First-principles data

With PBEsol, we obtain for Ti2CoAl3 [P4mm, #99] an average DOS within approximately ±0.2 eV of the Fermi level of 0.811 states/eV per atom, an isotropic shear modulus μ (Hill approximation) of 45.75 GPa, a Hill-averaged Young's modulus of 122.6 GPa, an elastic stiffness c11 of 190.9 GPa, an elastic stiffness c12 of 84.91 GPa and an elastic stiffness c13 of 114.4 GPa.
With LDA+U, we obtain for the Cu2CoO3 (1 0 0) surface [Pmmn, #59] (5.7 Å thick film) (remark: not the ground state) an average DOS within approximately ±0.2 eV of the Fermi level of 0.216 states/eV per atom, an electron spin polarization in an energy window around EF of 99.65 % and a maximum spin magnetic moment on a single atom of 2.843 μB.
With LDA, we obtain for the (100) surface of ZrCuSiAs [P4/nmm] (7.3 Å film) (remark: doubtful: it includes the strain energy of another functional's geometry) a specific surface energy of 1.89 J m⁻².
With EAM (force field), we obtain for the Fe4Co (0 0 1) surface [I4/mmm, #139] (14.1 Å thick film) a specific surface energy of 1.66 J m⁻².
With HSE06, we obtain for the neutral selenium vacancy (site 3 of 3) in ordered WS0.5Se1.5 [Pmn2_1, #31] (calculated in a cell of 24 atoms) (remark: doubtful: the step to a band edge, which was taken from another method's bands, may not hold here) a calculated largest gap near EF of 1.143 eV and a calculated occupied-unoccupied gap of 1.143 eV.
Calculations on a (10-10) film of CrFe2 (about 10 Å thick ({211} on the underlying cubic axes)) with PBE (remark: doubtful) yield a calculated E_gap of 0.00 eV.
With HSEsol, we obtain for a neutral Cs vacancy in Cs2HgO2 [I4/mmm] (under -2% of biaxial strain in the (001) plane, 25-atom cell) a calculated largest gap near EF of 3.219 eV, a calculated occupied-unoccupied gap of 0.000 eV, a net spin magnetic moment per cell of 1 μB and a maximum spin magnetic moment on a single atom of 0.140 μB.
Calculations on the neutral germanium vacancy (site 2 of 2) in GeSi2N4 [Pm, #6] (calculated in a cell of 28 atoms) with r2SCAN+D3(BJ) yield a net spin magnetic moment per cell of 4 μB and a maximum spin magnetic moment on a single atom of 0.746 μB.